First-principles data

GAM predicts that Ga substituting for Mg (site 1 of 2) in Mg2SiO4 (P-3m1) (1 in 12) has a total spin magnetic moment of the cell of 1 μB and a maximum atom-resolved spin moment of 0.472 μB.

PBEsol gives a neutral Al vacancy (next to 6 Al and 6 Hf) in Hf3VAl2C2 (P3m1) (32-atom cell) (remark: doubtful) a total spin magnetic moment of the cell of 0.598 μB.

PBEsol+U predicts that W substituting for Ti in geikielite (MgTiO3) (R-3) (1 in 8) has a total spin magnetic moment of the cell of 1.997 μB and a maximum atom-resolved spin moment of 1.148 μB.

r2SCAN predicts that neutral He in an interstitial position in Ag1 Cl6 K1 Ru1 (P312) (27-atom supercell) has a total spin magnetic moment of the cell of 6 μB and a maximum atom-resolved spin moment of 1.293 μB.

r2SCAN predicts that a neutral Rb interstitial in RbFeGaF6 (P312) (27-atom cell) has a total spin magnetic moment of the cell of 11.07 μB and a maximum atom-resolved spin moment of 3.442 μB.

HSE06 gives a neutral Cs vacancy (site 2 of 2) in As2 Cs2 Li1 Na3 (Pm) (32-atom supercell) (remark: doubtful) a total spin magnetic moment of the cell of 1 μB.

r2SCANh predicts that As substituting for S (site 1 of 2) in Zn3S2Te (Cc) (1 in 12) (remark: doubtful) has a total spin magnetic moment of the cell of 0.500 μB and a maximum atom-resolved spin moment of 0.150 μB.

LDA gives a neutral Sb-on-In antisite (site 5 of 5) in In5Ga2As3Sb4 (Cm) (42-atom cell) (remark: doubtful: the moment doesn't fit the electron count, so bands are partly filled on this k-mesh) a total spin magnetic moment of the cell of 0.521 μB and a maximum atom-resolved spin moment of 0.074 μB.

TM gives Fe incorporated on the Se sublattice (site 2 of 2) in 3R-gallium selenide (on 1 of 14 sublattice sites) (remark: doubtful: the moment doesn't fit the electron count, so bands are partly filled on this k-mesh) a total spin magnetic moment of the cell of 2.331 μB and a maximum atom-resolved spin moment of 2.598 μB.

HSE06 predicts that a neutral Sc-on-In antisite (site 1 of 2) in NaScIn2Cl6 (R3) (30-atom cell) (remark: doubtful: the cells may be in different spin or electronic states, so their differences needn't come from the stated change) has a total spin magnetic moment of the cell of 2 μB and a maximum atom-resolved spin moment of 0.722 μB.

HSE06 predicts that Si incorporated on the Sb sublattice in Ca3 N1 Sb1 (P6₃/mmc) (on 1 of 6 sublattice sites) (remark: doubtful) has a total spin magnetic moment of the cell of 0.250 μB and a maximum atom-resolved spin moment of 0.027 μB.

AM05+U predicts that a neutral Ni interstitial in Ni1 O10 Se2 V2 (P1̄) (30-atom supercell) has a total spin magnetic moment of the cell of 6.001 μB and a maximum atom-resolved spin moment of 1.782 μB.

r2SCAN gives P incorporated on the S sublattice (next to 3 Cd and 1 Hg) in Cd3 Hg2 S7 Zn2 (R3m) (3.57% P substitution) (remark: doubtful: the moment doesn't fit the electron count, so bands are partly filled on this k-mesh) a total spin magnetic moment of the cell of 0.556 μB and a maximum atom-resolved spin moment of 0.169 μB.

TM gives Ce incorporated on the Ba sublattice in rocksalt barium oxide (Fm3̄m) (25% Ce substitution) (remark: doubtful: the moment doesn't fit the electron count, so bands are partly filled on this k-mesh) a total spin magnetic moment of the cell of 1.199 μB and a maximum atom-resolved spin moment of 1.009 μB.

r2SCAN gives Cd incorporated on the In sublattice in Ga1 In1 P2 (R3̄m) (on 1 of 8 sublattice sites) (remark: doubtful: the moment doesn't fit the electron count, so bands are partly filled on this k-mesh) a total spin magnetic moment of the cell of 0.556 μB and a maximum atom-resolved spin moment of 0.052 μB.

HSE06 predicts that B incorporated on the Ge sublattice in kesterite copper zinc germanium sulfide (on 1 of 4 sublattice sites) (remark: doubtful) has a total spin magnetic moment of the cell of 0.250 μB and a maximum atom-resolved spin moment of 0.045 μB.

r2SCAN gives N incorporated on the O sublattice (next to 6 Sr) in Ca1 O4 Sr3 (Pm3̄m) (on 1 of 16 sublattice sites) a total spin magnetic moment of the cell of 1 μB.

rev-vdW-DF2 predicts that Ge incorporated on the N sublattice in Hf2 N2 Se1 (P6₃/mmc) (on 1 of 16 sublattice sites) has a total spin magnetic moment of the cell of 0.900 μB and a maximum atom-resolved spin moment of 0.159 μB.

PBEsol gives Te substituting for I (next to 2 Ca and 1 Sr) in a sheet of Sr2CaI6 (1 in 18) a total spin magnetic moment of the cell of 1 μB and a maximum atom-resolved spin moment of 0.524 μB.

HSE12 predicts that Mn incorporated on the Ti sublattice in Cl6 In1 Ti1 Tl2 (R3̄) (on 1 of 4 sublattice sites) has a total spin magnetic moment of the cell of 7 μB and a maximum atom-resolved spin moment of 4.609 μB.

r2SCAN predicts that a neutral K interstitial in K2Na3AuO4 (C2/m) (30-atom cell) has a total spin magnetic moment of the cell of 1 μB and a maximum atom-resolved spin moment of 0.418 μB.

r2SCAN predicts that Cr incorporated on the Sn sublattice in chalcopyrite-type zinc tin phosphide (on 1 of 8 sublattice sites) has a total spin magnetic moment of the cell of 2 μB and a maximum atom-resolved spin moment of 2.359 μB.

r2SCAN+rVV10 gives P incorporated on the S sublattice (4-fold site) in Bi2 Br2 Mg1 Mn1 S4 (C2/m) (on 1 of 12 sublattice sites) (remark: not the ground state) a total spin magnetic moment of the cell of 14 μB and a maximum atom-resolved spin moment of 4.441 μB.

rev-vdW-DF2 predicts that a neutral Zr interstitial in Hf2 S4 Se2 Zr1 (P3̄m1) (36-atom supercell) (remark: doubtful) has a total spin magnetic moment of the cell of 0.365 μB and a maximum atom-resolved spin moment of 0.029 μB.

PBEsol gives Mg incorporated on the Cd sublattice (site 3 of 6) in Cd6 S2 Se3 Te1 (P3m1) (on 1 of 24 sublattice sites) a total spin magnetic moment of the cell of 0.089 μB and a maximum atom-resolved spin moment of 0.014 μB.

r2SCAN+D3(BJ) predicts that Bi incorporated on the Zr sublattice in orthorhombic perovskite strontium zirconate (Pnma) (on 1 of 8 sublattice sites) (remark: doubtful: the moment doesn't fit the electron count, so bands are partly filled on this k-mesh) has a total spin magnetic moment of the cell of 0.778 μB and a maximum atom-resolved spin moment of 0.136 μB.

HSE06 gives a neutral N vacancy (site 4 of 6) in Hf3 N6 V1 Zr2 (P4mm) (48-atom supercell) (remark: not the ground state; doubtful) a total spin magnetic moment of the cell of 9.223 μB.

r2SCAN+D3(BJ)-ATM predicts that P incorporated on the O sublattice (next to 1 Te) in Bi6 O12 Te1 (R3̄) (on 1 of 24 sublattice sites) has a total spin magnetic moment of the cell of 1 μB and a maximum atom-resolved spin moment of 0.469 μB.

PBEsol gives La incorporated on the Ba sublattice in rhombohedral Ba₂BiTaO₆ (on 1 of 8 sublattice sites) a total spin magnetic moment of the cell of 1 μB and a maximum atom-resolved spin moment of 0.144 μB.

r2SCAN+rVV10 predicts that Fe incorporated on the Ru sublattice in La1 O6 Ru1 Sb1 (P312) (on 1 of 6 sublattice sites) has a total spin magnetic moment of the cell of 16 μB and a maximum atom-resolved spin moment of 4.071 μB.

r2SCAN predicts that Br substituting for S (next to 2 Cu) in RbGd2CuS4 (Cmcm) (1 in 16) (remark: doubtful) has a total spin magnetic moment of the cell of 56.33 μB and a maximum atom-resolved spin moment of 7.014 μB.

r2SCAN+D3(BJ) predicts that N incorporated on the O sublattice (site 4 of 4) in monazite-type calcium selenate (on 1 of 16 sublattice sites) has a total spin magnetic moment of the cell of 1 μB and a maximum atom-resolved spin moment of 0.620 μB.